Computed values

Formula; Functional; Remark; Result
crystalline Zr₃ScN₄/Al₂O₃; r2SCAN; "a learned potential made the glass; this method failed its lab check"; effective work function 3.093 eV
ZnAl₂O₄(111)/ScAlN₂(100) [wurtzite (11-20)] interface; r2SCAN+rVV10 with HSE06 band edges; -; "valence-band offset (ZnAl₂O₄ minus ScAlN₂) -2.44 eV; conduction-band offset (ZnAl₂O₄ minus ScAlN₂) -0.61 eV"
Li-terminated LiAlO₂(101)/Al(001) interface; r2SCAN+rVV10; -; separation between the metal and substrate slabs 1.60 Å
crystalline Nb3Al on amorphous ZrO2; r2SCAN; "a learned potential made the glass; this method failed its lab check"; effective work function 3.664 eV
ZrSi on a Si(001) substrate, with interfacial C; r2SCAN with HSE06 band edges; this method failed its lab check; "n-type SBH 0.46 eV; p-type SBH 0.65 eV"
Ag on AlN(000-1); r2SCAN with HSE06 band edges; this method failed its lab check; "n-type SBH 5.19 eV; p-type SBH 0.41 eV"
YF₃(101) on BaTe₃(100); r2SCAN+rVV10; -; "ideal work of separation 0.50 J/m^2; minimum interfacial distance 2.59 Å; dipole potential step across the interface -1.27 eV"
amorphous Y0.6Nb0.4O1.9 on GaAs; r2SCAN; "a learned potential made the glass; this method failed its lab check"; "density of the insulating layer 4.662 g/cc; relative permittivity of the insulating film at optical frequencies 3.880"
SrCN₂(011̄2) on ilmenite-type CaSnO₃(101̄4); r2SCAN+rVV10; -; "ideal work of separation 1.16 J/m^2; minimum interfacial distance 2.31 Å; dipole potential step across the interface -1.22 eV"
P6/mmm LaZn5(10-10) on P-62m CaAgAs(10-10); r2SCAN+rVV10; this method failed a lab check: work of separation; ideal work of separation 2.17 J/m^2
Pnma CaSc2O4(001) on F-43m CdTe(110); r2SCAN+rVV10 with HSE06 band edges; -; "valence-band offset (CaSc₂O₄ minus CdTe) -1.91 eV; conduction-band offset (CaSc₂O₄ minus CdTe) 2.00 eV"
V5Si3 on Si(110), with segregated Ti; r2SCAN; -; interfacial energy 0.97 J/m^2